Simulation summary

With DFT-LDA, we obtain for LiGeP in P3m1 a C13 of 14.87 GPa, a C33 of 55.31 GPa, a C44 of 12.90 GPa, a Poisson's ratio (Voigt–Reuss–Hill average) of 0.246, a polycrystalline P-wave velocity of 4.807 km s⁻¹ and a S-wave velocity of the polycrystalline material of 2.789 km s⁻¹.
Calculations on LiAcPH in P4/nmm with GGA-PBEsol yield a C13 of 49.83 GPa, a C33 of 48.19 GPa, a C44 of 58.08 GPa, a Poisson's ratio (Voigt–Reuss–Hill average) of 0.237, a polycrystalline P-wave velocity of 4.137 km s⁻¹ and a S-wave velocity of the polycrystalline material of 2.430 km s⁻¹.